DFT results

fourth transition state in the aqueous cleavage of the Si-N bond of Si(NH2)3-NHSiH3 (a cluster model of silicon nitride) by H2SO4, 3 further explicit waters, etchant at 1 mol/L, its parts already together, associative path; at this point: Si-O forms
functional: ωB97M-V/SMD//B3LYP-D4
Si–N(leaving group) Wiberg bond index: 0.82
q_IAO(central Si): 1.77 e
IAO partial charge of the leaving nitrogen atom: -1.18 e
Si-O WBO (bond being formed): 0.06

bilayer of MoSSe (Se-Mo-S from the bottom) on WSe2 sliding from AbA BcB to AbA CaC stacking, sites lettered from the bottom, anions in capitals, strained to a common lattice
functional: optB86b-vdW
remark: not checked against measurements
lattice constant: 3.260 Å
change in the electrostatic potential jump, upper minus lower vacuum: 88.3 mV
out-of-plane 2D switchable polarisation (magnitude of ΔP_z/2): 0.391 pC/m

CNH2 adsorbed on Si-terminated TaSi2(10-12)
functional: RPBE//rev-vdW-DF2
remark: the same calculation in rev-vdW-DF2 missed its lab check; the surface itself rearranges
reaction energy to form it from the gases CH4, NH3 and H2: 1.98 eV

Sn-doped Si3Ge (P-4m2, 6.25% of Ge sites substituted, 7.5×10²⁰ cm⁻³), ordered alloy, periodic array of neutral dopants, at the undoped r2SCAN lattice, no spin-orbit coupling
functional: HSE06 on r2SCAN geometries
remark: not checked against measurements
ΔE_VBM (doped minus undoped, host cores aligned): 0.025 eV
VBM spectral weight: 99 %
Sn character of the VBM: 3.4 %
doping-induced conduction band edge shift (aligned at the host cores): -0.007 eV
conduction-band-edge spectral weight after doping: 99 %
Sn share of the CB edge: 3.5 %

an N vacancy in a stack of amorphous HfO2 between TaN(001) electrodes with 4.8 more O per nm², 4.4 Å inside the electrode from interface 1, at a site bonded to 6 Ta, 8.0×10¹³ per cm²
functional: HSE06
remark: one site in one model; not checked against measurements
formation energy with E_F at the electrode Fermi level, relative to N2 molecules: 0.57 eV

TiBr_ads → Ti_ads + Br_ads on the Si termination of C49-TiSi2(021) (unit cell with a < c < b)
functional: harmonic transition-state theory on r2SCAN+rVV10//rev-vdW-DF2
remark: the same calculation in rev-vdW-DF2 missed its lab check on barriers; the surface itself rearranges
log10 k_fwd (s⁻¹) at 200 °C: -0.1
log10 k_fwd (s⁻¹) at 300 °C: 2.0
log10 k_fwd (s⁻¹) at 400 °C: 3.5
log10(k_rev/s⁻¹) at 300 °C, per site at unit coverages: 7.8

amorphous 3:2:1 indium-gallium-zinc oxide, In atom (bonded to 6 O at 2.03 to 2.38 Å), defect-free, quenched sample 2
functional: r2SCAN with semicore states
remark: such values missed their lab check, which had only other elements; a learned potential made the glass; the sign means little, as η is near 1
indium-115 quadrupolar coupling C_Q: -282 MHz

Mo(110) with half a monolayer of O adsorbed at three-fold hollows in a (2×1) pattern, Si atom (bonded to 2 H and 2 I) of intact adsorbed SiH2I2, coverage 0.89 per nm²
functional: RPBE ΔSCF on r2SCAN+rVV10 geometries
remark: not checked against measurements; at best metastable, as a reacted form is lower
work-function-corrected Si 2p3/2 BE shift (adsorbate-free surface Φ added) relative to Si coordinated by 2 H and 2 I in gas-phase SiH2I2: -1.65 eV

(2×1)-reconstructed Si(100) surface with each dimer atom capped by a single Cl, etch step (*Si)2(*SiCl)Si• + SF6(g) → (*Si)2(*SiCl)SiF + SF5(g) (the dangling bond taking F from SF6), 1.18 nm² cell
functional: r2SCAN+rVV10
ZPE correction to the activation energy from the adsorbed state: -0.07 eV
ZPE correction to the transition-state energy relative to the separated reactants: -0.07 eV
vibrational zero-point correction to ΔE_ads of the unreacted molecule: 0 eV
ZPE(separated products) − ZPE(separated reactants): -0.08 eV

cubic Al [No. 225], F in an interstitial position
functional: PBEsol
remark: not checked against measurements
ΔE_f relative to the most stable F site: 0.15 eV

amorphous Si3N4 with 4.3 NH2 and 4.3 NH per nm², reaction [C2H3O2]* + Mo(MeCp)(CO)2(NO) → [C2H3O2]Mo(MeCp)(CO)(NO)* + CO (Mo(MeCp)(CO)2(NO) = dicarbonyl(methylcyclopentadienyl)(nitrosyl)molybdenum) at a full inhibitor layer of acetic acid (bound by AcOH + NH2* → C2H3O2* + NH3; 4.3 per nm²), 1.16 nm² cell
functional: HSE06-D3(BJ)//r2SCAN+rVV10
remark: not checked against measurements; its edge-sharing tetrahedra may be unusually reactive; one patch of a glass that a learned potential made; the slab has a lower form
reaction energy before product desorption, relative to the separated reactants: 0.65 eV
ΔE_rxn (separated reactants → separated products): 0.78 eV

clean Ti(0001) slab, etch step CHF3(g) → CHF (on 3 Ti) + 2 F (each on 3 Ti) (CHF3 breaking its C-F bond), 1.19 nm² cell
functional: r2SCAN+rVV10
remark: not checked against measurements; r2SCAN+rVV10's magnetism here may be an artefact
E_ads of the reactant prior to reaction (more negative = stronger binding): -0.19 eV
reaction energy from the separated reactants to the product: -6.89 eV

4H-CSi, N at the C position next to O in an interstitial position, 4H polytype, charge +1, on the C site with 4 Si at 1.88 to 1.90 Å, atom: O with 1 C at 1.42 Å and 1 Si at 1.59 Å, part of the defect
functional: HSE06 ΔSCF on r2SCAN geometries
remark: such values missed their lab check
O 1s core-level binding energy shift relative to substitutional O on the C site in charge state +2: -1.48 eV

one Ni atom on an unsupported 1H-MoS2 monolayer in which a single Mo is replaced with Nb, where it lands, in a periodic sheet of 81 atoms
functional: r2SCAN+rVV10
highest occupied level relative to vacuum on the atom side: -5.68 eV
energy of the lowest unoccupied state referenced to the atom-side vacuum level: -5.07 eV

SiMe2(NMe2)2 adsorbed on bare rutile SnO2(110), coverage 0.78 per nm², intact
functional: RPBE-D3//r2SCAN+rVV10
remark: not checked against measurements; depends on the slab's thickness; at best metastable, as a reacted form is lower in r2SCAN+rVV10
adsorption energy E_ads (negative = exothermic): -1.59 eV

CH2CH* ⟶ CH2C* + H* at the Si-terminated (011) facet of IrSi (lattice constants b < a < c)
functional: r2SCAN+rVV10//rev-vdW-DF2
remark: the same calculation in rev-vdW-DF2 missed its lab check
E_TS − E_IS, with the adsorbed reactant as initial state: 1.46 eV

tetragonal Si2W [No. 139], Mo at the Si position
functional: PBEsol on r2SCAN geometries
remark: not checked against measurements; may not be converged with the cell's size
heat of solution of molybdenum (references: bulk Mo and bulk Si): 3.80 eV

pristine (0001) face of the α polymorph of Al2O3, ordered monolayer of the phosphonic acid C11H25O4P (R-PO(OH)2 → RPO3H* + H*, R = 11-hydroxyundecyl, H* on a surface anion), 3.41 molecules per nm², 2 per cell
functional: rev-vdW-DF2
remark: not checked against measurements; protons moved, so the layer isn't quite the equation's product; includes a rearrangement of the surface
average reaction energy per adsorbate (uncoated surface and gas as reference, negative = favourable): -4.44 eV
ΔE_rxn per unit area (vs uncoated surface + gas, negative if exothermic): -15.1 eV/nm²

OZn, H in an interstitial position, in the growth that favours it most, with chemical potentials relative to the elements of -0.71 eV for H
functional: r2SCAN with HSE06 band edges
remark: not checked against measurements
energy of formation for net charge +1 with the electron chemical potential at the VBM: -0.87 eV
formation energy with the Fermi level at midgap: 0.41 eV

aqueous reaction H3PO4 + [Si(OH)3(OAl(OH)3)]⁻ → [P(O)(OH)2(OAl(OH)3)]⁻ + Si(OH)4, undissociated molecules at 1 mol/L in pure water, no explicit solvent
functional: r2SCAN-D4/SMD//B3LYP-D4
remark: checked against only a few measurements
Gibbs free energy of reaction at 25 °C: -33.6 kJ mol⁻¹

cyclo[CH(SiCl3)CHCHCHCH]* on Co/Si-terminated CoSi2(110)
functional: optB88-vdW//rev-vdW-DF2
remark: the same calculation in rev-vdW-DF2 missed its lab check on binding energies
Gibbs adsorption energy within the harmonic approximation at 200 °C and 10 Pa: -0.02 eV
Gibbs adsorption energy within the harmonic approximation at 300 °C and 10 Pa: 0.30 eV
Gibbs adsorption energy within the harmonic approximation at 400 °C and 10 Pa: 0.61 eV

neutral Si–O bond hydrolysis in Si(OH)3–OSi(OH)3 (SiO2 cluster model) in water, 3 further explicit waters, in pure water, an alternative to the lowest path found, associative path
functional: ωB97M-V/C-PCM//B3LYP-D4
remark: this method missed its lab check
Gibbs free energy barrier at 25 °C (largest rise from the reactants or any preceding minimum): 86.3 kJ mol⁻¹

orthorhombic CN4Si2 [No. 41], As at the Si position
functional: r2SCAN
distance between As and its nearest neighbor N in the +1 charge state: 1.76 Å
off-center displacement of As (charge state +1): 0.05 Å
distance between As and its nearest neighbor N in the 0 charge state: 1.85 Å
off-center displacement of As (charge state 0): 0.29 Å
distance between As and its nearest neighbor N in the -1 charge state: 1.91 Å
off-center displacement of As (charge state -1): 0.43 Å

polar orthorhombic (Pca21) Hf0.5Zr0.5O2 with Ge on 6.25% of the cation sites, (111) film at +1% biaxial strain, one quasi-random Hf15Zr15Ge2O64 cell, single domain, axis 1 the long one and 3 along the polarization as counted from fluorite
functional: PBEsol
remark: not checked against measurements
elastic modulus C11: 272 GPa
elastic modulus C22: 361 GPa
elastic modulus C33: 366 GPa
elastic modulus C23: 125 GPa
elastic modulus C13: 81 GPa
elastic modulus C12: 105 GPa

gaseous Ta(OH)⁺, quartet, cation of: hydroxotantalum
functional: B2GP-PLYP-D3(BJ)//ωB97X-D3(BJ)
remark: the doublet is spin-contaminated, so the true gap may differ much; a ground state's spin is unsure
E_el(doublet) − E_el(quartet): 0.23 eV

amorphous 1:4:1 indium-gallium-zinc oxide, metal with a share of the trapped electrons at an O vacancy holding one H (charge -1; with two electrons trapped on metals)
functional: HSE06 ΔSCF on r2SCAN geometries
remark: not checked against measurements; a learned potential made the glass; without the cell's charged background, about 0.2 eV higher per unit of positive charge; some sites include a lasting rearrangement of the glass; most sites are probably less stable than at charge +1
site-averaged In 3d CLS (4 In sites, site BE minus mean In BE in the defect-free film): -0.43 eV
In 3d CLS (min. of 4 In sites, site BE minus average In BE in the defect-free film): -0.86 eV
E_b(In 3d, highest of 4 In sites) − E_b(In 3d, defect-free film mean): 0.08 eV

GaN, O in an interstitial position, charge 0, Cs symmetry, local vibrational mode: the highest of 3, mainly a stretch of N-O
functional: r2SCAN
harmonic vibrational frequency: 1032 cm⁻¹
harmonic LVM frequency with the defect's ¹⁶O replaced by ¹⁸O: 1000 cm⁻¹
harmonic wavenumber after ¹⁴N → ¹⁵N isotope substitution at an N site 1.46 Å from the defect O atom: 1018 cm⁻¹

SiO2/Si0.75Ge0.25(001) strained to Si, Si dangling bond (backed by two Si and one Ge, a model of the Pb1 centre) near the interface, 1.0 Å into the Si0.75Ge0.25 from interface 1, total charge +1, reaction: Si-H + H on an anion → bare Si + H2
functional: HISS
remark: one path at one site in one model; the H2 is bound to the site; the reactants have a lower arrangement; the same calculation in HSE06 missed its lab check
E_a (forward): 0.38 eV
reaction energy: 0.22 eV

a-InGaZnO4 model prepared by cooling at 270 K/ps, Zn atom (neighbours O at 1.89, 1.94 and 2.07 Å; H at 1.71 Å; nearest metal Ga at 2.66 Å; 1.71 Å from the defect) at interstitial H (charge -1; as H on metal; nearest metals Zn at 1.7 Å, In at 1.8 Å, Zn at 2.9 Å, Ga at 3.2 Å and In at 3.4 Å)
functional: r2SCAN
remark: not checked against measurements; a learned potential made the glass; usually not the lowest form at this charge; includes a lasting rearrangement of the glass; without the cell's charged background, about 0.2 eV higher per unit of positive charge; with the core hole its sign may differ
Zn 1s XPS binding energy shift (initial-state approximation) referenced to the mean of all Zn sites in the defect-free film: 0.95 eV
initial-state Zn 1s core-level shift (CLS) from the same atom's binding energy in the pristine structure: 0.67 eV

gas-phase reaction SeCl2 + H2O → SeCl(OH) + HCl
functional: PBE0-D3(BJ)
remark: not checked against measurements
reaction enthalpy ΔH_r at T = 298 K: 38.8 kJ mol⁻¹
reaction entropy at 298 K and 1 bar: 1 J/(mol K)

adlayer of CoCp on Co(0001), 0.85 nm² cell
functional: r2SCAN+rVV10//rev-vdW-DF2
remark: not checked against measurements
mean formation energy per adsorbate at 1.2 per nm², against Co(s), CH4(g) and H2(g): 5.82 eV

reaction of adsorbed H2 with adsorbed Cl to give adsorbed HCl and adsorbed H on the (111) surface of NiSi terminated by both Ni and Si
functional: harmonic transition-state theory on rev-vdW-DF2
remark: this method missed its lab check on barriers
log10 of the forward rate constant in site⁻¹ s⁻¹ at 200 °C and unit coverages: -3.5
log10 of the forward rate constant in site⁻¹ s⁻¹ at 300 °C and unit coverages: -1.4
log10 of the forward rate constant in site⁻¹ s⁻¹ at 400 °C and unit coverages: 0.1
log10(k_rev/s⁻¹) at 300 °C, per site at unit coverages: 7.8